Simulation summary

Within r²SCAN, a Ga atom (bonded to 5 O; 3.93 Å from the defect) at interstitial H (charge -1; as a hydroxyl; nearest metals In at 2.5 Å, Ga at 2.6 Å, Ga at 2.7 Å, In at 2.8 Å and Ga at 2.9 Å) in InGaZnO4 in the amorphous phase (remark: such values missed their lab check; a learned potential made the glass; metals trap two of the electrons, and in HSE06 such forms are almost never as stable as charge +1) is found to have a C_Q(⁷¹Ga) of -23.3 MHz and a quadrupole asymmetry parameter η of 0.88.